| formula | symmetry | system | theory | remark | change in cell volume [%] |
|---|---|---|---|---|---|
| Hf4 S9 Se1 Sn1 | P3m1 | pressurized to 8 GPa | HSE06+D3 | - | -15.69 |
| Al2 Co3 Cu1 | P3m1 | pressurized to 4.5 GPa | PBEsol | - | -2.604 |
| Ag1 Au2 Ba4 Cu1 O8 | I4/mmm | pressurized to 2.5 GPa | r2SCAN | - | -3.130 |
| Hf2Zr5C3N4 | R3m | at 12 GPa | r2SCAN | - | -4.238 |
| Pb2 Sb4 Si1 Sn1 | I-4 | pressurized to 4.5 GPa | r2SCAN | - | -6.980 |
| Ba1 Co1 P2 V1 | I-4m2 | pressurized to 3 GPa | r2SCAN | - | -3.436 |
| Al5 Fe1 Hf1 | P4/mmm | pressurized to 5 GPa | r2SCAN | - | -3.663 |
| V3Nb3Ge2Si | P-62m | at 10 GPa | PBEsol | - | -4.810 |
| CuTiNS | R-3m | at 4 GPa | r2SCAN | - | -2.589 |
| C₆H₄ClNO | P2₁ | pressurized to 1.5 GPa | r2SCAN+D3(BJ) | - | -12.31 |
| Ca1 La1 Ni8 Sr2 | R3m | pressurized to 12 GPa | r2SCAN | - | -9.742 |
| TaWSSe3 | P-3m1 | at 6 GPa | r2SCAN+D3(BJ) | - | -8.794 |
| gamma-MnS | P63mc | at 0.5 GPa | PBEsol | not the ground state | -1.100 |
| Al2 Nb3 | P4/mbm | pressurized to 5 GPa | r2SCAN | - | -2.806 |
| Al2 As5 In4 N1 | P3m1 | pressurized to 4.5 GPa | r2SCAN | - | -5.614 |
| C₁₈H₄Cl₄As₄S₄ | P-1 | pressurized to 2 GPa | r2SCAN+D3(BJ) | - | -10.76 |
| Cl6 Cs1 Re1 | R-3m | pressurized to 1 GPa | r2SCAN | - | -6.450 |
| Ga4 Mn1 Ni5 | P4/mmm | pressurized to 20 GPa | r2SCAN | - | -9.039 |
| Cs2NaSbO4 | I-4 | at 1 GPa | HSE06 | - | -3.299 |
| Pt1 S1 Se1 | P3m1 | pressurized to 1.5 GPa | r2SCAN+D3(BJ) | - | -4.771 |
| B1 Ga1 N1 Sb1 | P3m1 | pressurized to 1.5 GPa | r2SCAN+rVV10 | - | -1.949 |
| dicobalt boride | I4/mcm | pressurized to 2.5 GPa | r2SCAN | - | -0.883 |
| Ba4 Bi2 S1 | I4/mmm | pressurized to 4.5 GPa | HSE06 | - | -11.43 |
| L10 FeNi | P4/mmm | at 2 GPa | PBEsol | - | -0.918 |